Calculated properties

vdW-DF3-opt2 predicts that La2Cu4GeSbP2 (space group I212121) (remark: doubtful: it includes the strain energy of another functional's geometry) has a formation energy from the elements of -0.66 eV atom⁻¹.